Mo(N(CH3)2)4/N2O thermal ALD process for Mo on Mo(110), doses: 10 Pa for 2 s then 100 Pa for 10 s, with 5 s purges / a mean-field microkinetic model on rev-vdW-DF2 (worse than guessing on published processes) (remark: this model missed its lab check; the model has no sink for the precursor's carbon, so any that stays limits growth; saturation is unsure, as dense layers rebuild the surface; no growth of Mo, with solid MoO2 favoured; that may be false, as this functional puts deposition too far uphill) / net Mo growth per cycle (100 °C) 0.00 atoms/nm² / net Mo growth per cycle (200 °C) 0.00 atoms/nm² / net Mo growth per cycle (300 °C) 0.00 atoms/nm² / net Mo growth per cycle (400 °C) 0.00 atoms/nm²
thermal ALD of Mo3Si on Si-terminated Mo3Si(110) from MoCl5, then SiH4, then H2, doses: 10 Pa for 2 s then 100 Pa for 10 s then 100 Pa for 10 s, with 5 s purges / a mean-field microkinetic model on rev-vdW-DF2 (worse than guessing on published processes) (remark: this model missed its lab check; some by-products' volatility is assumed; by-products leave only because the model's crowding weakens their binding; self-limited growth, off the film's composition; the amount may depend on the film's assumed reach) / net Mo growth per cycle (300 °C) 2.5 atoms/nm² / net Si growth per cycle (300 °C) 4.9 atoms/nm²
thermal ALD of MoSi2 on Si-terminated tetragonal MoSi2(112) from Mo(N(CH3)2)4, then SiH4, doses: 10 Pa for 2 s then 100 Pa for 10 s, with 5 s purges / a mean-field microkinetic model on r2SCAN+rVV10//rev-vdW-DF2 (worse than guessing on published processes) (remark: this model missed its lab check; growth from the precursor alone may be false; the model has no sink for the precursor's carbon, so any that stays limits growth; unlimited, CVD-like growth from an endless supply of gas, with solid Si3N4 favoured) / net Mo growth per cycle (300 °C) 19 atoms/nm² / net Si growth per cycle (300 °C) 37 atoms/nm²